Computed values

According to r2SCAN-D4//ωB97X-D3(BJ), the gas-phase dissociative ionization e⁻ + TaHCl2 → TaHCl + Cl⁺ + 2 e⁻ (remark: not checked against measurements; a ground state's spin is unsure) has a 0 K thermochemical threshold energy of 18.36 eV.